First-principles data

GGA-PBEsol predicts that L12 Pt₃V has an electronic density of states near the Fermi level (within about 0.2 eV) of 1.069 states/eV per atom, a mean Fermi speed of 2.501 10⁵ m/s, a spin polarization near the Fermi level of 74.00 %, an arithmetic mean of the Voigt and Reuss shear moduli of 124.0 GPa, an E_Hill of 323.1 GPa and a second-order elastic constant C11 of 392.1 GPa.